{"compound": "CuAuPtCo(110)", "space_group": "Pmm2, No. 25", "system": "6.7-Å-thick slab", "method": "GGA-PBE", "γ_surf [J/m^2]": 1.30}
{"compound": "AgOsYLu(110)", "space_group": "F-43m, No. 216", "system": "7.2-Å-thick slab", "method": "GGA-PBEsol", "γ_surf [J/m^2]": 1.48}
{"compound": "ZrSe2", "space_group": "P21/c", "system": "(100) surface, 6.4 Å film", "method": "MACE-MPA-0 (machine-learned potential)", "γ_surf [J/m^2]": 0.08}
{"compound": "MoReS2Te2", "space_group": "Imm2", "system": "(110) surface, 15.3 Å film", "method": "GGA-PBE", "γ_surf [J/m^2]": 0.41}
{"compound": "Cr2Hf(10-10)", "space_group": "P63/mmc, No. 194", "system": "8.6-Å-thick slab", "method": "r2SCAN+rVV10", "remark": "doubtful: it includes the strain energy of another functional's geometry", "γ_surf [J/m^2]": 3.11}
{"compound": "ZrCu2P2(0001)", "space_group": "P-3m1, No. 164", "system": "12.2-Å-thick slab", "method": "RPBE", "remark": "doubtful: it includes the strain energy of another functional's geometry", "γ_surf [J/m^2]": 0.50}
{"compound": "AlBN2(010)", "space_group": "Pmc21, No. 26", "system": "10.0-Å-thick slab", "method": "PW91", "remark": "doubtful: it includes the strain energy of another functional's geometry", "γ_surf [J/m^2]": 2.74}
{"compound": "GeSiN2O(010)", "space_group": "Cm, No. 8", "system": "6.0-Å-thick slab", "method": "PBE+D3", "remark": "doubtful: it includes the strain energy of another functional's geometry", "γ_surf [J/m^2]": 1.91}